Relaxed structures from a DFT study of the etch step *AlCl + HCl(g) → *AlCl-Cl + H (on 1 O) (HCl splitting its H-Cl bond) on chlorinated α-Al2O3(0001), with 5.1 terminal Cl and 5.1 bridging OH per nm²

They can include metastable forms, forms that only their symmetry keeps from distorting, and reference structures, such as a clean host or a free molecule. Many lattices were held, and may come from another functional. Learned potentials proposed many of the starting structures, and made any amorphous part.

A slab (56 Al, 15 Cl, 15 H and 84 O atoms), relaxed in r2SCAN+rVV10 with the first 49 atoms held:
170
Lattice="12.5758 0 0 -6.2879 10.891 0 0 0 27.5" pbc="T T F"
Cl 7.958 1.451 6
Cl 3.473 2.996 6
Cl -1.035 4.543 6
Cl 7.07 6.114 6
Cl 2.557 7.667 6
Cl -1.926 9.218 6
Cl 6.163 10.778 6
H 1.761 1.189 7.833
H 9.84 2.75 7.829
H 5.354 4.301 7.833
H 0.86 5.86 7.831
H -3.632 7.416 7.831
H 4.453 8.972 7.831
H -0.038 10.528 7.832
Al 7.937 1.525 8.087
Al 3.446 3.079 8.087
Al -1.046 4.635 8.087
Al 7.04 6.192 8.087
Al 2.547 7.748 8.087
Al -1.944 9.303 8.087
Al 6.141 10.86 8.087
O 1.212 1.088 8.631
O 9.296 2.645 8.631
O 4.805 4.2 8.631
O 0.312 5.756 8.629
O -4.177 7.312 8.631
O 3.905 8.868 8.629
O -0.585 10.424 8.63
O 10.987 0.624 8.8
O 3.785 1.535 8.829
O 6.496 2.179 8.801
O -0.706 3.09 8.828
O 2.005 3.735 8.8
O 7.377 4.646 8.828
O -2.487 5.291 8.801
O 2.886 6.202 8.827
O 5.598 6.847 8.8
O -1.605 7.758 8.828
O 1.106 8.403 8.801
O 6.479 9.314 8.828
O -3.385 9.959 8.801
O 1.988 10.87 8.827
Al 5.338 1.126 9.641
Al 0.847 2.682 9.64
Al 8.931 4.238 9.641
Al 4.44 5.794 9.639
Al -0.051 7.349 9.64
Al -4.543 8.906 9.64
Al 3.542 10.462 9.64
Al 2.733 0.52 9.983
Al 10.819 2.078 9.985
Al 6.326 3.632 9.982
Al 1.835 5.188 9.984
Al -2.655 6.743 9.986
Al 5.429 8.299 9.983
Al 0.937 9.855 9.982
O 4.306 0.079 10.875
O 6.744 0.544 10.903
O 9.609 0.966 10.92
O -0.186 1.639 10.88
O 2.251 2.102 10.908
O 5.117 2.519 10.918
O 7.903 3.194 10.876
O 10.341 3.664 10.919
O 0.625 4.075 10.926
O 3.411 4.745 10.874
O 5.849 5.213 10.909
O 8.715 5.632 10.927
O -1.084 6.303 10.883
O 1.352 6.769 10.908
O 4.222 7.188 10.917
O 7.005 7.857 10.88
O -3.138 8.325 10.91
O -0.273 8.741 10.922
O 2.512 9.415 10.875
O 4.948 9.883 10.908
O -4.763 10.299 10.92
Al 12.562 0.004 11.733
Al 8.067 1.56 11.725
Al 3.578 3.114 11.731
Al 7.173 6.224 11.738
Al 2.681 7.781 11.73
Al -1.812 9.339 11.733
Al -0.909 4.676 11.751
Al 5.404 1.027 12.234
Al 0.908 2.589 12.241
Al 9.005 4.145 12.243
Al 4.511 5.697 12.235
Al 0.012 7.258 12.244
Al -4.476 8.805 12.24
Al 3.61 10.365 12.238
O 8.356 0.064 13.05
O 3.864 1.627 13.046
O 6.731 2.039 13.046
O 2.973 6.293 13.038
O 6.561 9.406 13.048
O 11.222 0.491 13.065
O 1.082 0.958 13.095
O 9.175 2.513 13.097
O -0.628 3.189 13.073
O 2.24 3.6 13.061
O 4.68 4.064 13.094
O 7.467 4.741 13.056
O -2.254 5.161 13.101
O 0.182 5.622 13.099
O 5.837 6.709 13.061
O 8.275 7.176 13.114
O -1.534 7.846 13.057
O 1.344 8.269 13.062
O 3.784 8.732 13.09
O -3.154 9.822 13.062
O -0.716 10.29 13.09
Al 2.655 0.517 13.988
Al 10.742 2.074 14.008
Al 6.254 3.618 13.986
Al 1.763 5.179 13.98
Al -2.732 6.745 14.026
Al 5.356 8.293 13.991
Al 0.856 9.845 14.004
Al 8.133 1.454 14.309
Al 3.648 3.02 14.327
Al 7.24 6.131 14.335
Al 2.761 7.69 14.319
Al -1.759 9.248 14.321
Al 6.336 10.802 14.324
Al -0.842 4.596 14.362
O 9.68 1.057 15.144
O 5.198 2.602 15.145
O 1.604 6.62 15.14
O 4.308 7.27 15.141
O -0.214 8.838 15.124
O -4.686 10.394 15.14
O 6.978 0.414 15.17
O 2.489 1.968 15.171
O -2 3.539 15.219
O 0.716 4.164 15.154
O 6.085 5.074 15.174
O 8.791 5.722 15.198
O -2.911 8.202 15.195
O 5.179 9.748 15.167
O 7.742 3.053 15.271
O 3.286 4.608 15.341
O 6.866 7.723 15.34
O -2.121 10.841 15.331
O -0.319 1.498 15.352
O -1.158 6.196 15.415
O 2.387 9.262 15.363
Al 5.532 1.055 15.883
Al 1.046 2.615 15.885
Al 9.091 4.145 15.874
Al 4.641 5.726 15.884
Al 0.215 7.336 15.886
Al -4.366 8.853 15.891
Al 3.732 10.399 15.883
H 7.215 2.948 16.086
H 2.729 4.505 16.134
H 6.313 7.628 16.138
H -2.672 10.747 16.13
H 11.733 1.361 16.164
H -1.689 6.115 16.242
H 1.908 9.057 16.206
Cl 0.847 7.874 17.836
Cl 8.68 3.838 17.943
Cl 5.469 1.1 17.97
Cl 1.044 2.684 17.973
Cl 4.627 5.804 17.97
Cl -4.538 8.972 17.97
Cl 3.81 10.557 17.964
Cl -1.954 6.487 18.429
H -2.918 5.61 18.497

A slab (56 Al, 15 Cl, 15 H and 84 O atoms), relaxed in r2SCAN+rVV10 with the first 49 atoms held:
170
Lattice="12.5758 0 0 -6.2879 10.891 0 0 0 27.5" pbc="T T F"
Cl 7.958 1.451 6
Cl 3.473 2.996 6
Cl -1.035 4.543 6
Cl 7.07 6.114 6
Cl 2.557 7.667 6
Cl -1.926 9.218 6
Cl 6.163 10.778 6
H 1.761 1.189 7.833
H 9.84 2.75 7.829
H 5.354 4.301 7.833
H 0.86 5.86 7.831
H -3.632 7.416 7.831
H 4.453 8.972 7.831
H -0.038 10.528 7.832
Al 7.937 1.525 8.087
Al 3.446 3.079 8.087
Al -1.046 4.635 8.087
Al 7.04 6.192 8.087
Al 2.547 7.748 8.087
Al -1.944 9.303 8.087
Al 6.141 10.86 8.087
O 1.212 1.088 8.631
O 9.296 2.645 8.631
O 4.805 4.2 8.631
O 0.312 5.756 8.629
O -4.177 7.312 8.631
O 3.905 8.868 8.629
O -0.585 10.424 8.63
O 10.987 0.624 8.8
O 3.785 1.535 8.829
O 6.496 2.179 8.801
O -0.706 3.09 8.828
O 2.005 3.735 8.8
O 7.377 4.646 8.828
O -2.487 5.291 8.801
O 2.886 6.202 8.827
O 5.598 6.847 8.8
O -1.605 7.758 8.828
O 1.106 8.403 8.801
O 6.479 9.314 8.828
O -3.385 9.959 8.801
O 1.988 10.87 8.827
Al 5.338 1.126 9.641
Al 0.847 2.682 9.64
Al 8.931 4.238 9.641
Al 4.44 5.794 9.639
Al -0.051 7.349 9.64
Al -4.543 8.906 9.64
Al 3.542 10.462 9.64
Al 2.735 0.521 9.984
Al 10.817 2.077 9.983
Al 6.327 3.632 9.986
Al 1.837 5.188 9.986
Al -2.659 6.747 9.983
Al 5.429 8.296 9.982
Al 0.935 9.857 9.982
O 4.308 0.082 10.874
O 6.746 0.547 10.904
O 9.608 0.965 10.92
O -0.188 1.639 10.886
O 2.25 2.104 10.91
O 5.118 2.521 10.918
O 7.906 3.194 10.878
O 10.343 3.664 10.919
O 0.62 4.069 10.93
O 3.407 4.745 10.878
O 5.845 5.215 10.905
O 8.719 5.632 10.928
O -1.09 6.304 10.883
O 1.349 6.769 10.907
O 4.217 7.188 10.915
O 7.006 7.857 10.876
O -3.136 8.327 10.906
O -0.273 8.742 10.921
O 2.509 9.415 10.876
O 4.946 9.879 10.902
O -4.762 10.301 10.915
Al 8.068 1.56 11.734
Al 3.579 3.114 11.738
Al -0.916 4.681 11.73
Al 7.173 6.225 11.736
Al 2.679 7.779 11.733
Al -1.811 9.343 11.732
Al 6.277 10.886 11.721
Al 5.409 1.038 12.237
Al 0.91 2.585 12.246
Al 4.51 5.696 12.24
Al 0.011 7.265 12.245
Al -4.466 8.8 12.241
Al 3.599 10.356 12.228
Al 8.993 4.15 12.251
O 11.228 0.471 13.042
O 3.868 1.634 13.049
O 7.455 4.758 13.043
O 2.967 6.295 13.043
O 6.566 9.406 13.041
O 8.363 0.082 13.059
O 1.09 0.956 13.098
O 6.737 2.05 13.051
O 9.197 2.521 13.094
O -0.647 3.173 13.107
O 2.231 3.6 13.07
O 4.683 4.065 13.1
O -2.261 5.133 13.128
O 0.189 5.61 13.075
O 5.83 6.724 13.051
O 8.281 7.181 13.11
O -1.531 7.847 13.058
O 1.342 8.277 13.064
O 3.776 8.737 13.09
O -3.151 9.827 13.056
O -0.708 10.298 13.084
Al 10.74 2.005 13.945
Al 2.674 0.514 14.001
Al 6.277 3.634 14.019
Al 1.762 5.18 13.993
Al 5.348 8.297 13.988
Al 0.859 9.873 14.004
Al -2.734 6.746 14.071
Al 8.135 1.508 14.335
Al 3.665 3.026 14.331
Al -0.849 4.632 14.317
Al 7.221 6.151 14.321
Al 2.741 7.696 14.325
Al -1.745 9.255 14.317
Al -6.217 10.787 14.309
O 9.696 1.071 15.136
O 1.58 6.631 15.149
O 4.292 7.289 15.139
O -0.196 8.855 15.127
O 6.991 0.441 15.19
O 2.505 1.976 15.179
O 5.205 2.616 15.165
O 7.79 3.112 15.238
O 0.671 4.155 15.164
O 6.054 5.11 15.163
O 8.737 5.763 15.201
O -2.901 8.226 15.193
O 5.177 9.764 15.153
O -4.684 10.399 15.159
O -0.325 1.498 15.331
O -2.058 3.568 15.335
O 3.26 4.62 15.328
O -1.194 6.196 15.321
O 6.848 7.755 15.32
O -2.115 10.855 15.29
O 2.382 9.28 15.375
Al 5.535 1.07 15.909
Al 1.06 2.605 15.873
Al 4.616 5.747 15.89
Al 0.152 7.318 15.873
Al -4.357 8.849 15.901
Al 3.737 10.411 15.878
H 7.272 3.005 16.08
H 2.731 4.53 16.142
H 6.306 7.654 16.124
H -2.607 10.734 16.124
H 11.835 1.231 16.175
H -1.591 3.343 16.161
H -1.613 5.912 16.219
H 1.853 9.124 16.185
Al 8.917 4.386 16.256
Cl -2.137 5.074 17.761
Cl 7.532 3.865 17.862
Cl 0.439 7.632 17.921
Cl 5.249 0.881 17.969
Cl 0.856 2.605 17.952
Cl 4.428 5.847 17.964
Cl -4.479 8.84 17.983
Cl 3.893 10.608 17.951

A slab (56 Al, 15 Cl, 15 H and 84 O atoms), relaxed in r2SCAN+rVV10 with the first 49 atoms held:
170
Lattice="12.5758 0 0 -6.2879 10.891 0 0 0 27.5" pbc="T T F"
Cl 7.958 1.451 6
Cl 3.473 2.996 6
Cl -1.035 4.543 6
Cl 7.07 6.114 6
Cl 2.557 7.667 6
Cl -1.926 9.218 6
Cl 6.163 10.778 6
H 1.761 1.189 7.833
H 9.84 2.75 7.829
H 5.354 4.301 7.833
H 0.86 5.86 7.831
H -3.632 7.416 7.831
H 4.453 8.972 7.831
H -0.038 10.528 7.832
Al 7.937 1.525 8.087
Al 3.446 3.079 8.087
Al -1.046 4.635 8.087
Al 7.04 6.192 8.087
Al 2.547 7.748 8.087
Al -1.944 9.303 8.087
Al 6.141 10.86 8.087
O 1.212 1.088 8.631
O 9.296 2.645 8.631
O 4.805 4.2 8.631
O 0.312 5.756 8.629
O -4.177 7.312 8.631
O 3.905 8.868 8.629
O -0.585 10.424 8.63
O 10.987 0.624 8.8
O 3.785 1.535 8.829
O 6.496 2.179 8.801
O -0.706 3.09 8.828
O 2.005 3.735 8.8
O 7.377 4.646 8.828
O -2.487 5.291 8.801
O 2.886 6.202 8.827
O 5.598 6.847 8.8
O -1.605 7.758 8.828
O 1.106 8.403 8.801
O 6.479 9.314 8.828
O -3.385 9.959 8.801
O 1.988 10.87 8.827
Al 5.338 1.126 9.641
Al 0.847 2.682 9.64
Al 8.931 4.238 9.641
Al 4.44 5.794 9.639
Al -0.051 7.349 9.64
Al -4.543 8.906 9.64
Al 3.542 10.462 9.64
Al 2.734 0.52 9.983
Al 10.818 2.076 9.984
Al 6.328 3.631 9.986
Al 1.837 5.187 9.984
Al -2.656 6.743 9.982
Al 5.427 8.3 9.982
Al 0.937 9.858 9.985
O 4.31 0.082 10.875
O 6.748 0.552 10.917
O 9.608 0.965 10.925
O -0.182 1.634 10.876
O 2.255 2.102 10.911
O 5.122 2.52 10.927
O 7.899 3.191 10.883
O 10.336 3.658 10.909
O 0.629 4.076 10.919
O 3.412 4.745 10.881
O 5.845 5.213 10.91
O 8.709 5.63 10.922
O -1.082 6.302 10.876
O 1.355 6.771 10.908
O 4.219 7.188 10.918
O 7.001 7.858 10.874
O -3.138 8.323 10.903
O -0.272 8.744 10.92
O 2.509 9.418 10.879
O 4.946 9.882 10.906
O -4.764 10.299 10.917
Al 12.561 0.002 11.732
Al 8.073 1.563 11.749
Al 3.581 3.112 11.742
Al -0.912 4.67 11.73
Al 7.17 6.228 11.731
Al 2.68 7.785 11.731
Al -1.814 9.341 11.725
Al 5.41 1.034 12.244
Al 0.92 2.584 12.238
Al 8.995 4.145 12.242
Al 4.506 5.693 12.24
Al 0.017 7.255 12.237
Al -4.478 8.807 12.233
Al 3.604 10.369 12.239
O -0.619 3.182 13.042
O 2.967 6.294 13.047
O -1.525 7.844 13.049
O 6.559 9.406 13.047
O -3.153 9.817 13.045
O 8.356 0.078 13.068
O 11.223 0.489 13.06
O 1.088 0.952 13.097
O 3.872 1.632 13.056
O 6.731 2.05 13.096
O 9.166 2.514 13.104
O 2.244 3.599 13.066
O 4.681 4.066 13.117
O 7.451 4.733 13.06
O -2.25 5.157 13.064
O 0.19 5.622 13.091
O 5.829 6.71 13.06
O 8.267 7.178 13.089
O 1.341 8.271 13.064
O 3.776 8.738 13.092
O -0.705 10.29 13.091
Al 2.664 0.506 13.996
Al 10.748 2.066 13.983
Al 6.249 3.629 14.024
Al 1.763 5.182 13.99
Al -2.737 6.738 13.998
Al 5.35 8.296 13.988
Al 0.86 9.856 14.004
Al 3.65 3.018 14.343
Al -0.832 4.579 14.319
Al 7.225 6.137 14.319
Al 2.742 7.692 14.322
Al -1.747 9.237 14.31
Al -6.232 10.799 14.327
Al 8.139 1.481 14.359
O -1.985 3.512 15.15
O 0.714 4.163 15.144
O 8.773 5.729 15.13
O 4.295 7.282 15.134
O -0.199 8.836 15.145
O 6.982 0.425 15.211
O 9.698 1.053 15.152
O 2.489 1.966 15.179
O 5.202 2.604 15.194
O 6.077 5.088 15.194
O 1.588 6.637 15.167
O -2.903 8.194 15.171
O 5.182 9.748 15.172
O -4.687 10.381 15.15
O -0.31 1.498 15.34
O 6.86 7.728 15.325
O 2.375 9.281 15.349
O -2.14 10.835 15.252
O 7.817 3.077 15.423
O 3.281 4.614 15.356
O -1.209 6.157 15.354
Al 5.501 1.029 15.891
Al 1.044 2.617 15.886
Al 9.186 4.214 15.868
Al 4.627 5.748 15.891
Al 0.142 7.288 15.881
Al -4.351 8.835 15.885
Al 3.74 10.396 15.886
H 11.713 1.392 16.135
H 2.718 4.518 16.147
H 6.32 7.63 16.131
H -2.625 10.723 16.094
H 7.272 2.983 16.241
H -1.704 5.988 16.187
H 1.838 9.161 16.155
Cl 5.07 0.654 17.921
Cl 9.739 4.699 17.868
Cl 1.009 2.704 17.972
Cl 4.553 5.94 17.971
Cl 0.185 7.394 17.966
Cl -4.452 8.822 17.971
Cl 3.722 10.487 17.974
Cl 6.793 3.174 18.439
H 7.674 4.111 18.595
